DFT results

Sc4C3 (I-43d) was studied in r2SCAN, where its density equals 3.84 g/cm³ and its cohesive energy equals 6.21 eV/atom.
Within r2SCAN, AgTcO4 (I41/amd) is found to have a density of 4.85 g/cm³, an energy above competing phases of 41 meV/atom and a cohesive energy of 4.60 eV/atom.
Within r2SCAN, rhombohedral Zr3TlC2S2 (R-3m, no. 166) is found to have a density of 6.71 g/cm³, an energy above competing phases of 70 meV/atom, a cohesive energy of 6.23 eV/atom and a states at Fermi level of 0.20 per eV per atom.
Within LDA, orthorhombic Ni4B2P (Pnma, no. 62) is found to have a density of 7.68 g/cm³, an energy above competing phases of 79 meV/atom and a states at Fermi level of 0.48 per eV per atom.
tetragonal Pd4Se (P-421c, no. 114) was studied in r2SCAN, where its density equals 10.59 g/cm³, its energy above competing phases equals -8 meV/atom, its cohesive energy equals 3.96 eV/atom and its states at Fermi level equals 0.45 per eV per atom. Measurements on it find a density of 10.74 g/cm³ (pycnometry).
Within r2SCAN, monoclinic Ni2V8O15 (C2/c, no. 15) is found to have a density of 5.19 g/cm³, an energy above competing phases of 24 meV/atom, a cohesive energy of 6.00 eV/atom and a states at Fermi level of 0.35 per eV per atom.
Gd2ZrO5 (Cmcm) was studied in r2SCAN+rVV10, where its density equals 6.28 g/cm³, its energy above competing phases equals 74 meV/atom and its cohesive energy equals 7.33 eV/atom.
Within r2SCAN, tetragonal Ca2Ni14B (P42/mnm, no. 136) is found to have a density of 7.27 g/cm³, an energy above competing phases of 7 meV/atom, a cohesive energy of 4.56 eV/atom and a states at Fermi level of 0.82 per eV per atom.
orthorhombic RaHfN2 (Pna21, no. 33) was studied in r2SCAN, where its density equals 8.68 g/cm³, its energy above competing phases equals 32 meV/atom and its cohesive energy equals 5.78 eV/atom.
IrV3O9 (P63/mmc) was studied in r2SCAN+U, where its density equals 3.17 g/cm³.
Within r2SCAN, hexagonal Ba3Pt7Au8 (P-62m, no. 189) is found to have a density of 14.93 g/cm³, an energy above competing phases of 6 meV/atom, a cohesive energy of 4.60 eV/atom and a states at Fermi level of 0.38 per eV per atom.
Within r2SCAN, tetragonal Mn2ZnAl (P4/mmm, no. 123) is found to have a density of 6.06 g/cm³, an energy above competing phases of 26 meV/atom, a cohesive energy of 3.07 eV/atom and a states at Fermi level of 0.46 per eV per atom.